{"compound": "o-hafnium(IV) oxide", "space_group": "Pca2₁", "system": "Oᵢ, charge +1, spin 1/2, about C1 symmetry, nucleus: O with 1 O at 1.32 Å and 2 Hf at 2.14 to 2.19 Å, part of the defect and with the most spin", "method": "PBEsol on HSE06 geometries", "remark": "this charge is never the stable one; the electron may be partly the host's own; the sign means little, as η is near 1", "quadrupole coupling eQVzz/h of ¹⁷O [MHz]": -13.0}
{"compound": "α-quartz silicon(IV) oxide", "system": "Ga_Si–Hᵢ, charge +1, spin 1/2, about C1 symmetry, nucleus: O with 2 Si at 1.59 to 1.64 Å, 2.53 Å from the atom with the most spin", "method": "r2SCAN on HSE06 geometries", "remark": "HSE06, which gave the structure, may spread the hole too far", "quadrupole coupling eQVzz/h of ¹⁷O [MHz]": -4.28, "net spin on the atom (in its Voronoi cell) [electrons]": 0.098}
{"compound": "monoclinic zirconium(IV) oxide", "system": "Oᵢ, charge -1, spin 1/2, about C1 symmetry, nucleus: O with 3 Zr at 2.05 to 2.16 Å, 2.52 Å from the atom with the most spin", "method": "HSE", "remark": "this charge is never the stable one; the sign means little, as η is near 1", "quadrupole coupling eQVzz/h of ¹⁷O [MHz]": 0.91, "field-gradient asymmetry η": 1}
{"compound": "corundum (aluminum(III) oxide)", "system": "Mg_Al–Hᵢ, charge -1, spin 1/2, about C3 symmetry, nucleus: O with 3 Al at 1.82 to 1.91 Å and 1 Mg at 1.99 Å, 2.1 Å from the atom with the most spin, mean of 3 alike", "method": "HSE", "remark": "this charge is never the stable one; the sign means little, as η is near 1", "quadrupole coupling eQVzz/h of ¹⁷O [MHz]": 2.19, "field-gradient asymmetry η": 0.93}
{"compound": "4H-SiC", "space_group": "P63mc", "system": "F on C's site next to interstitial O, 4H polytype, charge 0, spin 1/2, on the quasi-cubic site of C, about Cs symmetry, nucleus: O with 2 Si at 1.64 to 1.65 Å, part of the defect, 2.79 Å from the atom with the most spin", "method": "r2SCAN on HSE06 geometries", "remark": "probably depends on the cell's size", "quadrupole coupling eQVzz/h of ¹⁷O [MHz]": -5.96, "net spin on the atom (in its Voronoi cell) [electrons]": 0.021}
{"compound": "InGaZnO4", "space_group": "P2/m", "system": "vacancy of Ga next to interstitial H, Ga and Zn ordered in rows, charge -1, spin 1/2, about C1 symmetry, nucleus: O with 2 Ga at 1.89 to 2.18 Å and 2 Zn at 1.98 to 1.99 Å, 2.55 Å from the atom with the most spin", "method": "r2SCAN on HSE06 geometries", "remark": "this charge is never the stable one; the sign means little, as η is near 1", "quadrupole coupling eQVzz/h of ¹⁷O [MHz]": 3.04}
{"compound": "wurtzite ZnO", "space_group": "P63mc", "system": "vacancy of O next to a vacancy of Zn, charge +2, spin 1, about Cs symmetry, nucleus: O with 4 Zn at 1.95 to 1.98 Å, 3.04 Å from the atom with the most spin, mean of 2 alike, the lower in isotropic coupling's size of 2 such", "method": "r2SCAN on HSE06 geometries", "quadrupole coupling eQVzz/h of ¹⁷O [MHz]": -0.67, "net spin on the atom (in its Voronoi cell) [electrons]": 0.040}
{"compound": "hafnium zirconate", "space_group": "Pc", "system": "Ge_Hf, polar orthorhombic phase, Hf and Zr in alternate (001) planes, charge -1, spin 1/2, about C1 symmetry, nucleus: O with 1 Ge at 1.86 Å, 1 Hf at 2.14 Å and 1 Zr at 2.20 Å, 1.86 Å from the atom with the most spin", "method": "r2SCAN on HSE06 geometries", "remark": "this charge is never the stable one", "quadrupole coupling eQVzz/h of ¹⁷O [MHz]": -4.28, "net spin on the atom (in its Voronoi cell) [electrons]": 0.099}
{"compound": "monoclinic gallium sesquioxide", "system": "V_Ga, charge +2, spin 3/2, on the Ga site with 4 O at a mean 1.84 Å, about C1 symmetry, nucleus: O with 1 O at 1.31 Å and 2 Ga at 2.01 to 2.22 Å, 5.48 Å from the atom with the most spin", "method": "r2SCAN on HSE06 geometries", "remark": "a lower, rearranged state exists; the state is in doubt; the ground state is unsure", "quadrupole coupling eQVzz/h of ¹⁷O [MHz]": -13.5, "net spin on the atom (in its Voronoi cell) [electrons]": 0.354}
{"compound": "Si2N2O", "space_group": "Cmc21", "system": "vacancy of N next to a vacancy of Si, charge 0, spin 1/2, about C1 symmetry, nucleus: O with 2 Si at 1.62 to 1.63 Å, 2.67 Å from the atom with the most spin", "method": "r2SCAN on HSE06 geometries", "quadrupole coupling eQVzz/h of ¹⁷O [MHz]": -4.87, "net spin on the atom (in its Voronoi cell) [electrons]": 0.039}
{"compound": "hexagonal germanium(IV) oxide", "system": "Hᵢ, charge 0, spin 1/2, about C1 symmetry, nucleus: O with 2 Ge at 1.74 to 1.76 Å, 3.17 Å from the atom with the most spin", "method": "r2SCAN on HSE06 geometries", "remark": "this charge is never the stable one", "quadrupole coupling eQVzz/h of ¹⁷O [MHz]": -7.47, "net spin on the atom (in its Voronoi cell) [electrons]": 0.021}
{"compound": "rutile TiO2", "space_group": "P42/mnm", "system": "Ga on Ti's site, charge +1, spin 1, about Cs symmetry, nucleus: O with 1 Ga at 2.02 Å and 2 Ti at 2.12 to 2.13 Å, with the most spin, mean of 2 alike", "method": "r2SCAN on HSE06 geometries", "quadrupole coupling eQVzz/h of ¹⁷O [MHz]": -12.0, "net spin on the atom (in its Voronoi cell) [electrons]": 0.791}